Simulation summary

Formula	Symmetry	Theory	Remark	Result
amorphous Mg0.6Al0.4O1.2 on 4H-SiC	-	r2SCAN	a learned potential made the glass	density of the dielectric 2.82 g/cc; electronic contribution to the insulator's dielectric constant 2.71
P42/mnm MoO2(100) on R-3c Ga2O3(01-12)	-	r2SCAN+rVV10 with HSE06 band edges	this method failed a lab check: a barrier's change between two metals on one substrate	Ec − EF at the interface 0.378 eV; EF − Ev at the interface 4.26 eV
Zr₃GeO₈	I4̄2m	HSE06	-	calculated smallest valence-to-conduction band separation at the same k-point 5.93 eV
ZnTe(110) with a BAs(110) overlayer	-	r2SCAN+rVV10	-	work per unit area to separate the interface into two free surfaces 0.755 J/m^2; d_min (film–substrate) 2.10 Å; interface dipole 0.816 eV